Simulation summary

| Crystal | Space group | Case | Functional | ΔM_tot per vacancy [Bohr magnetons] |
|---|---|---|---|---|
| Ca4TiN4 | P-1, triclinic | neutral N vacancy | r²SCAN | 1 |
| β-gallium oxide | C2/m, monoclinic | neutral Ga vacancy | r²SCAN | 1 |
| Ba3LaO4 | R-3m | neutral O vacancy | r²SCAN | 0.00 |
| CuGa3P2Se2 | P-4m2, tetragonal | neutral Ga vacancy | r²SCAN | 0.00 |
| baddeleyite-type hafnium oxide | - | neutral O vacancy | r²SCAN | 0.00 |
| SrLaMnSbO6 | P2_1, monoclinic | neutral O vacancy | r2SCAN+U | 0.00 |
| SrPdCd4 | Cmcm, orthorhombic | neutral Cd vacancy | r²SCAN | 0.00 |
| NaCa4Ti4TaSi5O25 | P1, triclinic | neutral O vacancy | r2SCAN+U | 2 |
| GdTa3O9 | Pnma, orthorhombic | neutral O vacancy | r²SCAN | 0.00 |
| K2SnSe3 | P-1, triclinic | neutral Se vacancy | r2SCAN+rVV10 | 0.00 |
| Cd4BeSe5 | I-4, tetragonal | neutral Se vacancy | r2SCAN+rVV10 | 0.00 |
| ZnRu2O6 | P4_2/mnm, tetragonal | neutral O vacancy | r²SCAN | 1.99 |